With revPBE, we obtain for GaAlO3 (space group R32) a heat of formation of -2.20 eV/atom.
With PBE, we obtain for a Ni2Fe3(0001) slab (space group No. 166) (film 4.1 angstroms in thickness) a calculated bandgap of 0.00 eV.
Calculations on an AlGaN2(11-20) slab (space group No. 156) (film 9.4 angstroms in thickness) with PBE0@PBE yield an ionisation energy of 7.09 eV.
Calculations on Mg4SiGe3N8 (space group P1) with PBE+D3 yield an electron band mass of 0.28 m₀.
With SevenNet-0+D3(BJ) (machine-learned potential), we obtain for a 2D sheet of tolbachite (CuCl2) (4 layers thick) a cleavage energy Ecl of 0.21 J/m^2.
With HSEsol, we obtain for a NiPdCs4Sb4(010) slab (space group No. 12) (film 15.1 angstroms in thickness) (remark: doubtful: the cells may differ in a second way, such as a distortion that only some of them made, so their differences needn't come from the stated change) an ionisation energy of 3.20 eV.
Calculations on TlGaSeTe (space group P63mc) with LDA (remark: doubtful) yield an average DOS within approximately ±0.2 eV of the Fermi level of 0.123 states/eV per atom.
With r2SCAN, we obtain for the (11-20) surface of AgTaO3 (space group R-3c) (8.2 Å film) an electron affinity of 3.79 eV.
Calculations on N substituting for O in HAlO2 (space group Pa-3) (1 in 16) with PBE+D3 yield a net magnetic moment of the simulation cell (spin only) of 1 μ_B and a maximum local spin moment of 0.840 μ_B.
Calculations on Al on the Mg site (Al_Mg) (3-fold site) in Mg2AsI (space group No. 156) (1 in every 18, with -0.75% equibiaxial strain parallel to (0001) in the ordered crystal's frame) with PET-MAD-S 1.6 (machine-learned potential) yield an energy of substitution of 0.30 eV.
Calculations on a (10-10) slab of MoP (thickness ≈ 14 Å, As substituted for the outermost P) with PBEsol yield an average DOS within approximately ±0.2 eV of the Fermi level of 0.528 states/eV per atom.
Calculations on neutral P on the As site (P_As) (site 1 of 2) in Ga3PAs2 (space group No. 156) (24-atom supercell under -0.75% (0001) biaxial strain ({111} of the parent cubic lattice)) with PBE yield a calculated max. energy gap near EF of 0.624 eV and a calculated energy gap between occupied and unoccupied states of 0.624 eV.
Calculations on Ge on the N site (Ge_N) (next to 2 In and 4 Sc) in InScN2 (space group No. 123) (1/16 substitution) with PBEsol (remark: doubtful: the moment doesn't fit the electron count, so bands are partly filled on this k-mesh) yield a net magnetic moment of the simulation cell (spin only) of 0.539 μ_B and a maximum local spin moment of 0.044 μ_B.
With PBE, we obtain for MgZnSnO4 (space group Imma) a mass per unit volume of 5.457 g cm⁻³, a mean nearest-neighbour distance of 2.031 Å, an a-axis length of 6.152 Å, a lattice parameter b of 6.181 Å, a unit cell dimension c of 8.718 Å and a mean nearest-neighbour (NN) distance of tin for a coordination number of 4 of 1.998 Å.
Calculations on the (100) surface of CsTlP2S6 (space group Imm2) (10.6 Å film) with PBEsol yield an ionisation energy of 5.74 eV.
Calculations on a 2D sheet of SnNb3S8 with PBE yield an average DOS within approximately ±0.4 eV of the Fermi level of 0.470 states/eV per atom.
Calculations on CaGe (space group No. 63) with LDA yield a volume per atom of 23.0 A^3/atom.
With r2SCAN, we obtain for Cu6PtPd (space group No. 225) a bulk modulus B0 of 180 GPa.
With PBEsol, we obtain for SnGeSi2O8 (space group No. 71) an electron band mass of 0.30 m₀.
With HSEsol, we obtain for orthorhombic BaH2 a calculated bandgap of 3.50 eV.
With PBE, we obtain for an In3PSb2(11-20) slab (space group No. 156) (film 6.7 angstroms in thickness) an electron affinity of 4.30 eV.
With PET-OMat-S (machine-learned potential), we obtain for a Nb2AsP(010) slab (space group No. 8) (film 6.8 angstroms in thickness) a surface energy per unit area of 2.30 J/m^2.
Calculations on a neutral Bi monovacancy (V_Bi) (site 3 of 3) in trigonal Bi2Pt (space group No. 157) (27-atom simulation cell, Pt-rich chemical potentials) with MACE-MPA-0 (machine-learned potential) yield a defect formation energy of 0.74 eV.
Calculations on the (100) surface of Co2GeSi (space group P21) (4.5 Å film) with PBE yield a mean nearest-neighbour distance of 2.346 Å, a slab thickness d between the centres of the outermost atoms of 3.140 Å and a shortest interatomic distance d_min of 2.298 Å.
With LDA, we obtain for Ga3InSe4 (space group No. 156) a calculated max. energy gap near EF of 0.387 eV and a calculated energy gap between occupied and unoccupied states of 0.387 eV.
With optB88-vdW, we obtain for Pt3Hg (space group Pm-3m) a heat of formation of -0.10 eV/atom.
With EAM (force field), we obtain for FePtNi (space group P3m1) (remark: without LO-TO splitting) an ω_max(Γ) of 275 cm-1.
With revTPSS, we obtain for a 2D sheet of MoW2Te3SSe2 (remark: doubtful) an electron band mass of 0.53 m₀.
With BLYP, we obtain for a fcc Pd(001) slab (film 7.8 angstroms in thickness) an average DOS within approximately ±0.2 eV of the Fermi level of 2.066 states/eV per atom.
Calculations on In2TeS (space group Pmn21) with PBEsol yield a directionally averaged hole effective mass (harmonic mean) of 0.442 m₀.
Calculations on a 2D sheet of BiSbSe3 with PBEsol yield an a-axis length of 4.052 Å, a lattice parameter b of 7.024 Å, a mean nearest-neighbour distance of 2.844 Å, a distance between the outermost atomic planes of 6.916 Å and a mean nearest-neighbour (NN) distance of selenium for a coordination number of 3 of 2.868 Å.
With PET-OMat-S (machine-learned potential), we obtain for a HfZrC2(10-10) slab (space group No. 166) (film 4.7 angstroms in thickness) a surface energy per unit area of 3.60 J/m^2.